compound	case	functional	remark	change in defect formation energy at +2% biaxial strain in the (001) plane, most favorable orientation, charge state -1, Fermi level at the VBM [meV]
Si	C_{i} defect, in its lowest form at each charge	hybrid DFT (HSE06)	a charge isn't stable at this strain	-478